Crystal & Symmetry & Case & Functional & Remark & Result \\
\hline
Fe$_6$PtPd & #123 & shear strain of +2.4% between the [100] and [001] directions & EAM (force field) & - & strain energy 1.829 meV/atom; shear component of the stress tensor 1.988 GPa \\
HfSnO4 & Pmma & -4.5% biaxial strain in the (100) plane, other dimensions held & r²SCAN & - & average nearest-neighbour interatomic distance 1.913 Å; shortest Sn nearest-neighbour distance 1.861 Å; longest Sn–neighbour distance in the first coordination sphere 2.035 Å \\
HgZn$_5$S$_6$ & #6 & using the HgZn$_5$Se$_6$ cell parameters & HSE06@PBE & - & calculated electronic band gap 1.89 eV \\
body-centered cubic Ru & - & - & GGA-PBEsol & - & density of states within about 0.2 eV of the Fermi energy 1.865 states/eV per atom; total energy relative to the hexagonal close-packed (A3) phase 664.2 meV/atom \\
Dy4Ni9Si4P & R-3m & - & GGA-PBE & - & atomic volume 14.3 Å^3/atom \\
HfZrCN & Pm & -1% uniaxial strain along [010] & GGA-PBEsol & - & atomic volume 12.0 Å^3/atom \\
Ni$_2$Cu$_3$ & #12 & under biaxial strain of -2.4% in the (001) plane & GGA-PBE & - & calculated electronic band gap 0.00 eV \\
MgLu$_2$TiO$_6$ & #123 & - & r²SCAN & doubtful & electron band mass 0.60 m₀ \\
ordered Ge$_{0.5}$Si$_{0.5}$O$_2$ & #65 & uniaxial strain ∥ [100]: +2.4% & GGA-PBEsol & - & static dielectric constant 13.5 \\
ordered Ge$_{0.125}$Si$_{0.875}$ & #215 & under biaxial strain of -0.75% in the (001) plane & PET-OMat-S (machine-learned potential) & - & atomic volume 20.6 Å^3/atom \\
PtIrGeSi & #99 & using the PtNiGeSi cell parameters & GGA-PBE & - & density of states within about 0.2 eV of the Fermi energy 0.360 states/eV per atom; mean Fermi velocity ⟨v$_F$⟩ 5.534 10⁵ m/s \\
CsAu$_3$Se$_2$ & #164 & using the RbAu$_3$Se$_2$ cell parameters & vdW-DF-cx & doubtful: it relaxed to a cell whose proportions differ from the given one's by over 8% & calculated electronic band gap 1.32 eV \\